Within DFT (r2SCAN), grain boundary diffusion of Ga along the Σ5 (310)[001] symmetric tilt grain boundary in fcc Au (remark: this method missed its lab check) is found to have a relative stability of substitutional Ga (energy above the lowest-energy Ga state there) of 0.00 eV, an energy of the Ga–vacancy pair on the Au lattice sites above the Ga ground-state configuration there of 0.30 eV and an energy difference between the Ga interstitial or interstitialcy and the most stable state of Ga there of 0.23 eV.